Computed values

Compound; System; Functional; Remark; Peak cross-section of the O K-edge absorption (1st of 3 peaks) [Mb]; Peak cross-section of the O K-edge absorption (2nd of 3 peaks) [Mb]; Peak cross-section of the O K-edge absorption (3rd of 3 peaks) [Mb]
low-density a-InGaZnO₄ (ρ = 4.75 g/cm³); O atom (neighbours Ga at 1.85 Å (which has 5 O), Ga at 1.90 Å (5 O), Ga at 1.91 Å (5 O)), quenched, defect-free, sample ID 5, 1 eV broadening applied, energy calibrant: measured ZnO peak; r2SCAN with a full core hole; "not checked against measurements; a learned potential made the glass"; 1.25; 0.94; 0.48